Computed values

We ran r2SCAN meta-GGA on an O atom (bonded to 1 Ga and 2 Zn; to 1 Ga and 3 Zn without the defect; 2.41 Å from the defect) at interstitial H (charge +1; as a hydroxyl; nearest metals Zn at 2.3 Å, Ga at 2.5 Å, In at 2.7 Å, Zn at 2.8 Å and Ga at 3.0 Å) in amorphous indium gallium zinc oxide with an atomic ratio of In:Ga:Zn = 1:2:1 (remark: not checked against measurements; a learned potential made the glass; includes a lasting rearrangement of the glass; without the cell's charged background, about 0.2 eV higher per unit of positive charge; with the core hole its sign may differ) and found that its initial-state contribution to the O 1s binding energy shift from the average over O atoms in the defect-free film is -0.52 eV and its O 1s binding energy shift in the initial-state approximation, relative to the same atom without the defect is -0.53 eV.
When the band of the Si-O stretch of O bonded to Hf and Si (mixed with the Hf-O stretch of O bonded to Hf and Si; one mode per cell) at the reacting site before the step O-HfCl3* + H2O → O-HfCl2(OH)* + HCl (earlier: HfCl4 binds at O-H and loses Cl as HCl) on hydroxylated (101) face of α-cristobalite SiO2 with 4.9 OH nm⁻² present as single silanols (computational cell 1.6 nm² in area) is calculated with rev-vdW-DF2 (remark: such values missed their lab check in r2SCAN+rVV10), the harm. freq. is 997 cm⁻¹.
When wz-Al0.67Sc0.33N with a cation-site La concentration of 12.5% (zero stress, one Al26Sc16La6N48 special quasirandom structure (SQS), single-domain) is calculated with r2SCAN meta-GGA (remark: the same calculation in r2SCAN+rVV10 missed its lab check), the piezo coefficient d33 is 18.9 pm/V, the piezo coefficient d31 is -7.9 pm/V, the piezo coefficient d15 is -5.0 pm/V and the thin-film piezoelectric coefficient d33,f along c, substrate-clamped is 10.22 pm/V.
When the gas-phase reaction Si(CH3)3(OC(CF3)(CHC(CF3)(O))) → Si(CH3)3(OH) + CF3CCC(CF3)O is calculated with ωB97M(2)//PBE0-D3(BJ) (remark: not checked against measurements), the ΔHr(T = 298 K) is 178.2 kJ mol⁻¹.
When HfO2 in the tetragonal P42/nmc phase with 6.25% aluminum and 6.25% phosphorus substitution on the cation sublattice (zero stress, one Hf28Al2P2O64 special quasirandom structure (SQS)) is calculated with r2SCAN meta-GGA (remark: the same calculation in r2SCAN+rVV10 missed its lab check; the tetragonal cell is distorted, and is tetragonal only on average), the εr^S (static, mean) is 27.3, the minimum principal value of the static relative permittivity tensor at fixed strain is 19.3, the second-largest principal static permittivity at constant strain is 29.1 and the highest principal component of the static clamped-strain permittivity is 33.3.
We ran RPBE ΔSCF on r2SCAN+rVV10 geometries on a surface Al atom (bonded to 6 Ru and 2 Al, and to Cl and Mo of the adsorbate; level with the adsorbate-free surface's top heavy atom) beside reacted MoCl5 (split into Cl4Mo (on Al and Ru) and Cl (on Al and Ru)) on bare RuAl(110) (coverage 1.00 per nm²) (remark: its lab check passed, but had no case like this; other products may be lower) and found that its Al 2p3/2 binding energy shift relative to the substrate peak is 0.61 eV.
We ran r2SCAN+rVV10 on an isolated Mo adatom on Mo(110) with in-surface Pb at a concentration of 1/4 ML (remark: the adatom is metastable, as it's lower once it enters or rearranges the surface; the added element's arrangement is assumed) and found that its energy change on exchange with a surface atom is -1.978 eV.
We ran r2SCAN+SOC + Boltzmann transport with a constant mean free path on AuCu3-type LuGa3 (DFT-r2SCAN optimised crystal structure) (remark: the same calculation in r2SCAN missed its lab check) and found that its Hall carrier density at 295 K from the absolute value of the average Hall coefficient is 22.1 ×10²² cm⁻³ and its Hall mobility per nm of mean free path at 295 K is 0.308 cm² V⁻¹ s⁻¹.